Simulation summary

amorphous multicomponent oxide with In, Ga and Zn cations in a mole ratio of 4:2:3, O atom (bonded to 1 In, 1 Ga and 1 Zn; 3.48 Å from the defect) at an O vacancy holding one H (charge -1; as H on metal; the missing O was bonded to 2 In and 1 Ga; nearest metals In at 1.9 Å, In at 2.1 Å, Ga at 2.9 Å, In at 3.1 Å and Ga at 3.2 Å) / LAK on r2SCAN geometries (remark: such values missed their lab check; a learned potential made the glass; it may ionize in a larger cell; metals trap two of the electrons, and in HSE06 such forms are almost never as stable as charge +1; includes a lasting rearrangement of the glass) / quadrupole coupling C_Q of ¹⁷O: 3.91 MHz
InAl7N8 (Cm), interstitial Si, an ordered alloy, with the pure elements as reservoirs / hybrid DFT (HSE06) (remark: a lower state may be missing; the guest may have taken a host atom's site; not converged with the cell's size; not checked against measurements) / formation energy with Fermi level in mid gap: 5.00 eV / most stable charge with Fermi level in mid gap: 4 e / formation energy with Fermi level at valence band top (charge +4): -4.10 eV
the reaction AlH3(N(CH3)3)* → AlH3* + N(CH3)3* on Mo(110) precovered with 10.7 F per nm², 1.12 nm² cell / optB88-vdW//rev-vdW-DF2 (remark: the same calculation in rev-vdW-DF2 missed its lab check on clean surfaces' barriers; the layer rearranges into a higher form than its reference, and a lower one may exist; an adsorbed state may be short-lived; it may split as it lands; the layer has a lower arrangement that the search missed; the barrier may be too high, as the path starts above the reactants' lowest state; only an estimate, as no saddle converged) / activation barrier from the adsorbed reactant: 1.74 eV
vapor-phase conversion of NbBr₅ and Si₂H₆ into NbHBr₄ and SiH₃SiH₂Br by exchange of ligands / ωB97M-V//ωB97X-D3(BJ) (remark: not checked against measurements) / reaction enthalpy at 298 K: 0.8 kJ/mol / Gibbs energy of reaction at 100 °C and 1 bar: -9.7 kJ/mol / Gibbs energy of reaction at 200 °C and 1 bar: -12.3 kJ/mol / Gibbs energy of reaction at 300 °C and 1 bar: -15.0 kJ/mol / Gibbs energy of reaction at 400 °C and 1 bar: -17.6 kJ/mol
pristine monolayer hexagonal BN (h-BN), free-standing, with a single potassium atom on it, at its landing site / r2SCAN+rVV10 (remark: this method missed its lab check) / distance from the sheet's mid-plane: 3.25 Å
Cl substituting for Si at the coincidence interface of Si-terminated CoSi2(111) with N-terminated wurtzite AlN(000-1), on the most open Si position, 1 solute per 1.10 nm², 9:13 surface-cell ratio, 13.9° in-plane rotation, AlN under 0.7% and 0.7% strain / DFT (r2SCAN) (remark: not checked against measurements; an idealized interface, with no sites tried inside the AlN; may not be fully relaxed) / segregation energy from a substitutional site in bulk CoSi2 (negative if bound): -1.32 eV
initially bare GaN(10-10), after adsorbing 9.1 HF per nm², 0.99 nm² cell / HSE06//r2SCAN+rVV10 (remark: a rebuilt layer, which a real surface needn't reach) / shift of the vacuum level from the unmodified surface (against the potential deep in the slab): 0.61 eV
substitutional Cl on the O site in amorphous In-Ga-O (In:Ga = 2:1), O site, originally CN = 3 with r(O–Ga) = 1.86, 1.94 Å and r(O–In) = 2.26 Å / HSE06 (relaxed in HSE06) (remark: a learned potential made the glass; not checked against measurements; one site in one model; includes a lasting rearrangement of the glass) / transition level below conduction band (+1/-1): -1.08 eV
clean Mo(110) vs. amorphous SiO₂ with 4.1 OH/nm², initial uptake of MoCl5 after the inhibitor acetone (100 Pa; a full layer wherever it stays), precursor partial pressure 10 Pa / transition-state theory on optB88-vdW//r2SCAN+rVV10 (no better than guessing on published processes) (remark: r2SCAN+rVV10 missed its lab check on sticking probabilities; first steps on ideal surfaces, not a film's selectivity; one patch of a glass that a learned potential made; the limits are for a further step that takes 1 s or no time; the slab has a lower form; this approach missed its lab check on selectivity; uptake on Mo(110) is rough; uptake on SiO2 may be too low) / lower limit of log10 of the uptake rate on Mo(110) over that on SiO2 (250 °C): -3.6 / lower limit of log10 of the uptake rate on Mo(110) over that on SiO2 (400 °C): -6.5 / lower limit of log10 of the uptake rate on Mo(110) over that on SiO2 (550 °C): -7.9 / upper limit of log10 of the uptake rate on Mo(110) over that on SiO2 (250 °C): 0.0 / upper limit of log10 of the uptake rate on Mo(110) over that on SiO2 (400 °C): 0.4 / upper limit of log10 of the uptake rate on Mo(110) over that on SiO2 (550 °C): 1.0
the reaction CH3CO* + O* → CH2CO* + OH* on Ir(111) / harmonic transition-state theory on r2SCAN+rVV10//rev-vdW-DF2 (remark: the same calculation in rev-vdW-DF2 missed its lab check on barriers; the barrier may be too low, as DFT didn't follow the whole path) / log10 of the forward rate constant in s⁻¹ (200 °C, per site at unit coverages): -0.8 / log10 of the forward rate constant in s⁻¹ (300 °C, per site at unit coverages): 1.4 / log10 of the forward rate constant in s⁻¹ (400 °C, per site at unit coverages): 2.9 / log10 of the backward rate constant in s⁻¹ (300 °C, per site at unit coverages): 5.7
polar orthorhombic (Pca21) HfO2 with Ce on 25% of the cation sites, stress-free, one quasi-random Hf24Ce8O64 cell / r2SCAN+rVV10 / mean static permittivity (at fixed strain): 27.0 / static permittivity along the long axis a (at fixed strain): 22.9 / static permittivity along b (at fixed strain): 27.2 / static permittivity along the polar axis c (at fixed strain): 30.8
low quartz (SiO₂), Mg-N pair (Mg_Si–N_O), charge -1, spin 1, about C1 symmetry, nucleus: O with 2 Si at 1.60 to 1.62 Å, 2.69 Å from the atom with the most spin / hybrid DFT (HSE06) / isotropic ¹⁷O hyperfine coupling a: -1.23 MHz / axial ¹⁷O hyperfine coupling b (A∥ = a + 2b): -2.80 MHz / quadrupole coupling eQVzz/h of ¹⁷O: -5.19 MHz / field-gradient asymmetry η: 0.32 / net spin on the atom (in its Voronoi cell): 0.033 electrons / net s spin on the atom (in its PAW sphere): 0.001 electrons
V_O defect in amorphous InGaZnO₄ with a low density of 5.53 g/cm³, mean over O[3In+1Ga] environments / DFT (r2SCAN) (remark: a learned potential made the glass; not checked against measurements) / energy relative to the average O site (charge +2): -0.08 eV
polar o-ZrO₂ with 6.25% of the cations replaced by Fe and 1.56% of the O sites left vacant as compensation, zero stress, single Zr₃₀Fe₂O₆₃ SQS, single domain, axis 1 ∥ long axis, axis 3 ∥ P (fluorite reference) / DFT (r2SCAN) (remark: not checked against measurements) / piezoelectric constant d33: -1.0 pm/V / piezoelectric constant d31: -4.1 pm/V / piezoelectric constant d32: -3.3 pm/V / piezoelectric constant d15: -3.9 pm/V / piezoelectric constant d24: 11.3 pm/V / piezoelectric constant d33,f of a clamped film (along c): -3.13 pm/V
cubic diamond (C), substitutional Al dopant (Al_C), defect charge +1, spin magnetic moment 2 μB / hybrid DFT (HSE06) (remark: rough, as its spin state depends on the k-points) / distance from Al to C (the nearest C): 1.75 Å / stretching force constant between Al and C (the nearest C): 30.7 eV/Å² / distance from Al to C (the 2nd to 4th nearest C): 1.81 Å / stretching force constant between Al and C (the 2nd to 4th nearest C): 19.7 eV/Å²
wurtzite GaN containing 16.7 at.% boron relative to total cations, (0001) film, +1% biaxial strain, Ga₄₀B₈N₄₈ SQS cell, homogeneous polarization switching via the h-BN-like structure / r2SCAN+rVV10 / volume per cation site (at the transition state): 21.74 Å³ / c/a ratio (at the transition state): 1.683 / calculated band gap (at the transition state): 2.15 eV